DFT results

crystal	symmetry	case	method	remark	result
zinc-blende Ge0.5Si0.5	F-43m	Sb_Si, ordered host, 1×10²⁰ defects per cm³ in charge state +1, excluding free-carrier scattering	r2SCAN + T-matrix and Boltzmann transport	this method missed its lab check on dopants that give free carriers; the real, disordered material conducts heat much less well	lattice thermal conductivity at 300 K with defect scattering from the mass difference only 57.1 W/(m K); phonon thermal conductivity at 300 K with defect-induced force-constant changes but no mass difference 103 W/(m K)
C	Fd-3m	Ag_C, uncharged, 3 unpaired e⁻	HSE06 (partly with r2SCAN force constants) + T-matrix and Boltzmann transport	the same calculation in r2SCAN missed its lab check; leaves out scattering by the defect's spin or reorientation; rough, as it's largely extrapolated to long waves; from a small supercell, whose images affect the defect strongly	lattice thermal conductivity at 300 K for a defect concentration of 1 × 10²¹ cm⁻³ 130 W/(m K)
3C-SiC	F-43m	Co on C's site, charge +1, Co relaxed off the site, like an interstitial beside a vacancy, no free-carrier scattering	r2SCAN + T-matrix and Boltzmann transport	this method missed its lab check on dopants that give free carriers; the defect's scattering is probably a little low; may not be converged in the phonon mesh	κ_ph (T = 300 K, n_def = 1 × 10¹⁷ cm⁻³) 502 W/(m K); lattice thermal conductivity κ_L (300 K, 1e18 defects/cm³) 482 W/(m K); lattice thermal conductivity (LTC) with 1 × 10^19 defects/cm^3 at T = 300 K 372 W/(m K); lattice thermal conductivity at 300 K for a defect concentration of 1 × 10²⁰ cm⁻³ 167 W/(m K)
monoclinic HfO2	P21/c	Fe on Hf's site, charge -1, 5 unpaired electrons, no free-carrier scattering, 1e20 defects/cm³, averaged over directions	PBEsol (partly with r2SCAN force constants) + T-matrix and Boltzmann transport	the same calculation in r2SCAN missed its lab check on dopants that give free carriers; the defect's scattering is probably a little low; leaves out scattering by the defect's spin or reorientation; the host's anharmonic force constants fit less well than usual	lattice thermal conductivity at 300 K with a boundary scattering length of 20 nm 4.96 W/(m K); lattice thermal conductivity at 300 K with a boundary scattering length of 100 nm 7.57 W/(m K); lattice thermal conductivity at 300 K with a boundary scattering length of 1000 nm 10.4 W/(m K)
ZnInGaO4	R3m	Li on Zn's site, ordered model, charge -1, no free-carrier scattering, 1e20 defects/cm³	HSE06 (partly with r2SCAN force constants) + T-matrix and Boltzmann transport	the same calculation in r2SCAN missed its lab check on dopants that give free carriers; the defect's scattering is probably a little low; the real, disordered material conducts heat much less well	in-plane (⊥ c) lattice thermal conductivity at 300 K 25.0 W/(m K); lattice thermal conductivity along the c axis at 300 K 18.5 W/(m K)
wurtzite GaN	P63mc	Se_N, charge state +1, free-carrier scattering neglected, defect concentration 1 × 10²⁰ cm⁻³, directionally averaged	HSE06 (partly with r2SCAN force constants) + T-matrix and Boltzmann transport	the same calculation in r2SCAN missed its lab check on dopants that give free carriers; the defect's scattering is probably a little low	lattice thermal conductivity at 300 K with a boundary scattering length of 20 nm 16.2 W/(m K); lattice thermal conductivity at 300 K with a boundary scattering length of 100 nm 35.2 W/(m K); lattice thermal conductivity at 300 K with a boundary scattering length of 1000 nm 67.3 W/(m K)
BN	F-43m	W on B's site, neutral, 1 unpaired electron, 1e20 defects/cm³	r2SCAN + T-matrix and Boltzmann transport	this method missed its lab check; leaves out scattering by the defect's spin or reorientation; the force constants are rough	lattice thermal conductivity at 300 K with defect scattering from the mass difference only 318 W/(m K); phonon thermal conductivity at 300 K with defect-induced force-constant changes but no mass difference 315 W/(m K)
w-AlN	-	Sb_Al, charge state -2, free-carrier scattering neglected, directionally averaged	PBEsol (partly with r2SCAN force constants) + T-matrix and Boltzmann transport	the same calculation in r2SCAN missed its lab check on dopants that give free carriers; the defect's scattering is probably a little low; rough, as it's largely extrapolated to long waves; from a small supercell, whose images affect the defect strongly	lattice thermal conductivity at 300 K for a defect concentration of 1 × 10²¹ cm⁻³ 19.8 W/(m K)